DFT results

Ga4InRhY (P4/mmm, tetragonal); r2SCAN meta-GGA; absorption of a small sphere in water (400 to 700 nm): 13 μm²/μm³; absorption of a small sphere in water (700 to 1350 nm): 5.5 μm²/μm³
Al4AuPdSr2 (Amm2, orthorhombic); r2SCAN meta-GGA; absorption of a small sphere in water (400 to 700 nm): 23 μm²/μm³; absorption of a small sphere in water (700 to 1350 nm): 7.3 μm²/μm³
LaCa2Si6 (P6/mmm, hexagonal); r2SCAN meta-GGA; absorption of a small sphere in water (400 to 700 nm): 23 μm²/μm³; absorption of a small sphere in water (700 to 1350 nm): 4.3 μm²/μm³
NiRh6Pt (P4/mmm); r2SCAN meta-GGA; absorption of a small sphere in water (400 to 700 nm): 7.9 μm²/μm³; absorption of a small sphere in water (700 to 1350 nm): 1.7 μm²/μm³
BiSrSb (P21/m, monoclinic); r²SCAN+rVV10; absorption of a small sphere in water (400 to 700 nm): 17 μm²/μm³; absorption of a small sphere in water (700 to 1350 nm): 3.9 μm²/μm³
CuPd2La3 (P4/mmm, tetragonal); r2SCAN meta-GGA; absorption of a small sphere in water (400 to 700 nm): 19 μm²/μm³; absorption of a small sphere in water (700 to 1350 nm): 10 μm²/μm³
ZnPd3Y2Si4 (P-4m2, tetragonal); r2SCAN meta-GGA; absorption of a small sphere in water (400 to 700 nm): 18 μm²/μm³; absorption of a small sphere in water (700 to 1350 nm): 8.2 μm²/μm³
Pd3MgLa2Si4 (P-4m2, tetragonal); r2SCAN meta-GGA; absorption of a small sphere in water (400 to 700 nm): 19 μm²/μm³; absorption of a small sphere in water (700 to 1350 nm): 7.8 μm²/μm³
Ti2GeN (P63/mmc, hexagonal); r2SCAN meta-GGA; absorption of a small sphere in water (400 to 700 nm): 16 μm²/μm³; absorption of a small sphere in water (700 to 1350 nm): 5.8 μm²/μm³
Co4Ti3Sc (P4/mmm, tetragonal); r2SCAN meta-GGA; absorption of a small sphere in water (400 to 700 nm): 8.4 μm²/μm³; absorption of a small sphere in water (700 to 1350 nm): 5.6 μm²/μm³
TiFeNi6 (P4/mmm); r2SCAN meta-GGA; absorption of a small sphere in water (400 to 700 nm): 8.8 μm²/μm³; absorption of a small sphere in water (700 to 1350 nm): 2.5 μm²/μm³
BiGa2In8 (C2/m, monoclinic); r2SCAN meta-GGA; absorption of a small sphere in water (400 to 700 nm): 5.2 μm²/μm³; absorption of a small sphere in water (700 to 1350 nm): 1.2 μm²/μm³